First-principles data

Task: estimate the r²SCAN+rVV10 result for C15H10ClFO3S (P-1).
Answer: number of electrons in occupied 3p states per S atom 1.6, occupied S 3p band center relative to the valence band maximum -7.30 eV, number of electrons in occupied 3p states per Cl atom 5.1, occupied Cl 3p band center relative to the valence band maximum -3.03 eV, number of electrons in occupied 2p states per F atom 5.2 and occupied F 2p band center relative to the valence band maximum -5.94 eV